Calculated properties

With PBE, we obtain for GeSe4Ti (No. 65) a N(E) within ~0.2 eV of EF of 0.424 states/eV per atom.
Calculations on BiCl2CuS (No. 63) (+2% strain along [100], no Poisson relaxation) with LDA yield an electron effective mass m* of 0.36 m0.